Compound  Case  Theory  Remark  Computed HOMO–LUMO gap at Γ of the initial molecule-free cell [eV]
amorphous Ga2O3  reaction Ga-O + HBr → Ga-Br + H-O of one molecule with one Ga-O bond, at one 1.96 Å bond picked for a low transition state, with the attacked Ga bonded to 5 O, and the leaving O to 3 Ga at angles of 95° and 106° to the bond  PBE0-D3(BJ) on r2SCAN+rVV10 geometries  a learned potential made the glass  4.38